DFT results

Formula  Space group  Case  Method  Remark  Result
CuInCr4S8  F-43m  -  LDA  doubtful: it includes the strain energy of another functional's geometry  heat of formation -0.68 eV per atom
TaSbO5  Pm  -  GW (G0W0@PBE)  -  calculated band gap E_g 3.00 eV
HfSnS₄  C2/m, monoclinic  -  rev-vdW-DF2  -  ρ 5.178 g/cm3; average nearest-neighbor distance ⟨d_NN⟩ 2.558 Å; cell parameter a 13.23 Å; b-axis length 3.640 Å; length of lattice vector c 6.394 Å; β (conventional cell) 117.7 degrees
ReSeTe  -  2D sheet  WC  -  DOS within ~0.2 eV of E_F 0.871 states/eV per atom
GeO₂  C222₁, orthorhombic  +2% equibiaxial strain in (001), other strain components zero  PBEsol  -  average nearest-neighbor distance ⟨d_NN⟩ 1.740 Å; distance from oxygen to the closest atom in its first coordination shell 1.727 Å; first-shell O bond distance (max.) 1.756 Å
Rb₄ZrSe₄  P4̄3m, cubic  -  PBE  doubtful  electron effective mass m* 0.46 m_0
VGe₂Sb  P3m1, trigonal  at 2 GPa  r²SCAN+rVV10  -  DOS within ~0.4 eV of E_F 0.583 states/eV per atom
HfZrGe2O8  C2/m  -  PBEsol  -  B_0 147 GPa